Simulation summary

Formula & Case & Functional & Remark & TS energy relative to separated reactants [eV] & Ea from the adsorbed state [eV] & ETS(inhibited) − ETS(uninhibited), each at its best site [eV] & Final-state energy with products adsorbed, relative to reactants at infinite separation [eV] & ΔE, separated reactants → separated products [eV] \\
\hline
a-SiO₂ slab with 4.1 surface OH per nm² & reaction O-H* + MoCl5 → O-MoCl4* + HCl at a full inhibitor layer of trimethoxy(propyl)silane (bound by Si(nPr)(OMe)3 + H* → SiC5H13O2* + CH4O; 2.8 per nm²), less one molecule per cell,, cell footprint 1.45 nm² & rev-vdW-DF2//r2SCAN+rVV10 & not checked against measurements; one patch of a glass that a learned potential made; the slab has a lower form & 0.07 & 1.06 & 0.37 & -0.14 & 0.14 \\